Task: estimate the r2SCAN result for a film of IrRu on a-HfSiO4 (remark: a learned potential made the glass; this method failed a lab check: effective work function on HfO₂).
Answer: effective work function 4.768 eV

Q: What does r²SCAN+rVV10 with HSE06 band edges give for the cubic SrHg(110)/hexagonal GaN(11-20) interface (remark: this method failed a lab check: a barrier's change between two metals on one substrate)?
A: The electron barrier is 1.01 eV and the hole barrier is 2.19 eV.